Calculated properties

Within r²SCAN+rVV10, monoclinic SrPuO2(TeO3)2 [C2/m] is found to have an effective mass of electrons along the crystallographic b axis of 2.5 mₑ.
Within r²SCAN+rVV10, C30H48O [P1] is found to have an effective mass of electrons at an angle of 2° to the crystallographic a axis of 4.6 mₑ and an electron effective mass at 4° from the normal to the ac plane of 19 mₑ.
Within r²SCAN+rVV10, orthorhombic BaLaCuSe3 (barium lanthanum copper selenide) [Pnma] is found to have an effective mass of electrons along the crystallographic b axis of 0.39 mₑ, a m_e*[001] of 0.88 mₑ and an electron mass parallel to the a-axis of 0.93 mₑ.
Within DFT (r2SCAN), hexagonal NaCe3GeS7 [P63] is found to have a m_e*[001] of 11 mₑ.
Within DFT (r2SCAN), Sr2CaUN4 [P2/m] is found to have an effective mass of electrons along the crystallographic b axis of 2.1 mₑ, an electron effective mass at 4° from the c axis of 6.5 mₑ and an effective mass of conduction electrons along a direction inclined 4° to the reciprocal lattice vector a* of 32 mₑ.
tetragonal NaLaTe2O8 [I-4] was studied in DFT (r2SCAN), where its effective mass of electrons in the (001) plane equals 0.54 mₑ and its m_e*[001] equals 0.55 mₑ.
CsAuSe2S [C2/c] was studied in r²SCAN+rVV10, where its electron effective mass perpendicular to the ab plane equals 0.34 mₑ, its effective mass of electrons along the crystallographic b axis equals 0.55 mₑ and its electron mass parallel to the a-axis equals 0.86 mₑ.
Within DFT (r2SCAN), potassium tetrasilicate wadeite is found to have an effective mass of electrons in the (001) plane of 0.49 mₑ and a m_e*[001] of 0.45 mₑ.
Within r²SCAN+rVV10, C26H20N2O2S4 [P-1] is found to have an electron mass parallel to the a-axis of 2.6 mₑ and an electron effective mass at 14° from the c axis of 14 mₑ.
hexagonal CeUCl6 (cerium uranium chloride) [P-6] was studied in r²SCAN+U, where its m_e*[001] equals 27 mₑ.
triclinic C13H8BrClFNO [P-1] was studied in r²SCAN+rVV10, where its effective mass of electrons at an angle of 14° to [1−11] equals 3.1 mₑ, its effective mass of conduction electrons along a direction inclined 25° to the reciprocal lattice vector a* equals 11 mₑ and its effective mass of electrons at an angle of 20° to [011] equals 27 mₑ.
triclinic Sr2LaWO6 (strontium lanthanum tungsten oxide) [P-1] was studied in r²SCAN+U, where its electron effective mass at 17° from the normal to the ac plane equals 0.68 mₑ and its effective mass of electrons at an angle of 17° to the crystallographic a axis equals 0.98 mₑ.
Within r²SCAN+rVV10, triclinic C17H12FN3OS2 [P-1] is found to have an effective mass of electrons at an angle of 15° to [1−11] of 5.4 mₑ, an effective mass of electrons at an angle of 18° to [1−1−1] of 30 mₑ and an effective mass of electrons at an angle of 16° to [110] of 36 mₑ.
Within r²SCAN+rVV10, monoclinic Pb(XeF2)3(AsF6)2 [C2/m] is found to have an electron mass parallel to the a-axis of 0.82 mₑ, an effective mass of electrons along the crystallographic b axis of 1.3 mₑ and an electron effective mass perpendicular to the ab plane of 9.2 mₑ.
Within r²SCAN+rVV10, InAl2Sb3 [Cc] is found to have an effective mass of conduction electrons along a direction inclined 9° to the reciprocal lattice vector a* of 0.18 mₑ, an effective mass of electrons along the crystallographic b axis of 0.21 mₑ and an electron effective mass at 9° from the c axis of 0.28 mₑ.
melilite-type Ca2CoSi2O7 was studied in r²SCAN+U, where its effective mass of electrons in the (001) plane equals 0.48 mₑ and its m_e*[001] equals 0.55 mₑ.
triclinic C15H8ClFO2 [P-1] was studied in r²SCAN+rVV10, where its effective mass of electrons at an angle of 8° to [1−10] equals 2.1 mₑ, its effective mass of electrons at an angle of 11° to [110] equals 8.3 mₑ and its m_e* at 5° from the ab-plane normal equals 35 mₑ.
Within r²SCAN+rVV10, rhombohedral Na2TlYBr6 (sodium thallium yttrium bromide) [R3] is found to have an effective mass of electrons in the (001) plane of 2.8 mₑ and a m_e*[001] of 3.5 mₑ.
monoclinic Li3SmBi2S6 (lithium samarium bismuth sulfide) [C2/m] was studied in DFT (r2SCAN), where its effective mass of electrons at an angle of 3° to the crystallographic a axis equals 0.38 mₑ, its effective mass of electrons along the crystallographic b axis equals 0.42 mₑ and its m_e* at 3° from the ab-plane normal equals 4.5 mₑ.
Within DFT (r2SCAN), monoclinic Li3Tb2YSe6 (lithium terbium yttrium selenide) [C2/m] is found to have an effective mass of electrons along the crystallographic b axis of 0.42 mₑ, an electron mass parallel to the a-axis of 0.42 mₑ and an electron effective mass perpendicular to the ab plane of 0.54 mₑ.
tetragonal Cs4OBr2 [I4/mmm] was studied in r²SCAN+rVV10, where its effective mass of electrons in the (001) plane equals 0.40 mₑ and its m_e*[001] equals 0.49 mₑ.
Within DFT (r2SCAN), Al2(PO4)(OH)3 [C2/m] is found to have an effective mass of electrons at an angle of 12° to [10−1] of 0.51 mₑ and an effective electron mass m*_e (⊥ to that direction) of 0.49 mₑ.
tetragonal Ra2H2Te [I4/mmm] was studied in r²SCAN+rVV10, where its effective mass of electrons in the (001) plane equals 0.77 mₑ and its m_e*[001] equals 0.22 mₑ.
rhombohedral Rb2GeTe3O12 [R-3m] was studied in DFT (r2SCAN), where its effective mass of electrons in the (001) plane equals 0.31 mₑ and its m_e*[001] equals 0.28 mₑ.